DFT results

Calculations on CF₃ on clean Rh(111) (molecular adsorption, coverage 1.01 nm⁻²) with rev-vdW-DF2 yield a shortest bond from adsorbate C to surface Rh of 2.03 Å.